Within r2SCAN meta-GGA, HfCuGeSi [P4/nmm] is found to have a lattice constant a of 3.723 Å, a lattice parameter c of 9.012 Å, a D_calc of 9.112 g/cm^3 and a mean nearest-neighbor separation of 2.545 Å. HfNb₅C₃N₃ [P3m1] was studied in DFT-LDA, where its density of states N(E) averaged over approximately EF ± 0.4 eV equals 0.342 states/eV per atom. Within r²SCAN+SOC, Pd₂CuSn [I4/mmm] (ε_biax = -4.5% in the (010) plane) is found to have a cell volume per atom of 15 A^3/atom. Within r²SCAN+D3(BJ)-ATM, kawazulite (Bi₂Te₂Se) (-1.5% uniaxial strain parallel to [11̄00]) is found to have an elastic strain energy of 1.394 meV atom⁻¹ and a uniaxial stress (tension positive) of -0.878 GPa. Within MACE-MPA-0 (machine-learned potential), In₂Al₄P₃Bi₃ [P3m1] (remark: doubtful: it relaxed to a cell whose proportions differ from the given one's by over 8%) is found to have a shear modulus (VRH average) of 13.66 GPa, a Young's modulus E in the Hill approximation of 37.78 GPa, an elastic stiffness constant C11 of 73.85 GPa, an elastic stiffness constant C12 of 40.62 GPa, an elastic stiffness constant C13 of 44.26 GPa and an elastic stiffness constant C33 of 79.43 GPa. TiIrSi [Pnma] was studied in DFT (PBEsol), where its density of states N(E) averaged over approximately EF ± 0.4 eV equals 0.641 states/eV per atom, its shear modulus (VRH average) equals 110.7 GPa, its Young's modulus E in the Hill approximation equals 285.6 GPa, its Poisson's ratio (Hill) equals 0.290, its polycrystalline longitudinal elastic wave velocity vl equals 6.006 km/s and its vt (polycrystal) equals 3.265 km/s. Within HSE06 hybrid DFT, Mg2Pb3 [R-3m] is found to have a lowest zone-centre optic mode frequency (negative when imaginary) of 17.59 1/cm. Within DFT (PBEsol), ordered Mg₀.₄Hg₀.₂Zn₀.₄Se [R3m] (+3% uniaxial strain parallel to [112̄0]) is found to have a cell volume per atom of 25 A^3/atom. Within DFT (PBEsol), Sc₄PtAg₃ [P4/mmm] is found to have a K0 of 103 GPa. Ba₂ZrGeO₆ [Fm3̄m] (same cell size and shape as Ba₂ZrSnO₆) was studied in DD-PBE0, where its theoretical VBM–CBM gap equals 5.0 eV. GeSi₅ [P3m1] (ε_biax = -1.5% in the (0001) plane) was studied in GFN1-xTB (tight binding), where its elastic strain energy equals 5.747 meV atom⁻¹ and its mean biaxial stress (tension positive) equals -2.804 GPa. Rb2K2Sr3CaSb4 [Fmm2] was studied in DFT-LDA, where its electron band mass equals 0.20 m0. ordered CdS₀.₂Se₀.₆Te₀.₂ [R3m] (at p = 2 GPa) was studied in PET-OMAD-S (machine-learned potential), where its cell volume per atom equals 28 A^3/atom. ordered BeSn₀.₅Ge₀.₅PAs [C2] was studied in r2SCAN meta-GGA, where its hole eff. mass (directional harmonic avg.) equals 0.209 m0, its maximum zone-centre vibrational frequency of the computational cell equals 566.4 1/cm and its formation energy referenced to the I212121 phases of BeSnPAs and BeGePAs equals 11.52 meV atom⁻¹. Within DFT (PBEsol), La₂AlSi [Amm2] is found to have a K0 of 57 GPa. ordered Ge₀.₃₇₅Sn₀.₆₂₅ [P4̄3m] was studied in DFT-LDA, where its cell volume per atom equals 29 A^3/atom.